Calculated properties

- YLuO3 in Pm-3m: PBEsol harmonic average of the effective mass of holes over crystal directions 0.734 m₀
- PbSi5Ge4C2 in Cm, +1% biaxial strain in the (001) plane: r2SCAN V/N 19.0 Å3/atom
- Fe1 Ga2 S4 in P-42m, No. 111: PBEsol (remark: not the ground state) density ρ 3.814 g/cc, average nearest-neighbour interatomic distance 2.273 Å, lattice constant a 5.138 Å, c lattice constant 5.335 Å, average of the 3 shortest interatomic distances from the S site 2.285 Å
- La2ScAlO6 in Pm: WC (remark: doubtful: it includes the strain energy of another functional's geometry) formation energy -3.47 eV per atom
- O2 Zr1 in P42/nmc, No. 137, (001) biaxial strain, ε = +2.4%: SevenNet-l3i5 (machine-learned potential) lowest optical phonon frequency at Γ (imaginary shown as negative) -62.70 1/cm
- La2 Mn1 O6 Sn1 in C2/m, No. 12, +2% uniaxial deformation along [100]: vdW-DF-cx+U net magnetization 0.50 Bohr magnetons per atom
- RuCoPdNi in Pmmm, on the lattice of FeCoPdNi: PBE (remark: doubtful) near-Fermi-level density of states (DOS, window half-width ≈ 0.2 eV) 1.520 states/eV per atom
- Ga2Cu in P-3m1: RPBE (remark: doubtful: it includes the strain energy of another functional's geometry) formation energy -0.01 eV per atom
- Ge1 Si3 in P3m1, No. 156, under an applied pressure of 8 GPa: PBEsol V/N 19.2 Å3/atom
- Br3 Cd1 Rb1 in Pm-3m, No. 221: LDA νH 0.312, polycrystalline longitudinal elastic wave velocity vl 3.357 km/s, polycrystalline transverse sound velocity 1.754 km/s, Debye temperature from elastic constants 185.0 K
- KBiSn2O6 in Amm2: PBE V/N 14.2 Å3/atom
- Al1 N1 in Fm-3m, No. 225: MEAM (force field) VRH shear modulus G 214.8 GPa, Hill Young's modulus EH 511.8 GPa, elastic tensor component C11 479.0 GPa, elastic tensor component C12 175.2 GPa, elastic tensor component C44 270.9 GPa; vs experiment: Al1 N1 (P63mc): shear modulus 126 GPa (ceramic, hot-pressed), Young's modulus 320 GPa (ceramic, 170 W/m/K grade substrate)
- Cd3 S2 Se2 Zn1 in Pm, No. 6, (001) biaxial strain, ε = -2.4%: PBEsol V/N 24.3 Å3/atom
- Ge2 Se1 Te3 Zn2 in P4/mmm, No. 123: PET-OMat-S (machine-learned potential) (remark: without LO-TO splitting) maximum zone-center phonon frequency (no LO-TO splitting) 164 1/cm
- Fe2 O6 Pb1 Ti1 in R3, No. 146: HSE06 calculated energy band gap 2.59 eV
- Cs2 Cu1 F6 Sb1 in P4/mmm, No. 123: SevenNet-0 (machine-learned potential) (remark: without LO-TO splitting) maximum zone-center phonon frequency (no LO-TO splitting) 335 1/cm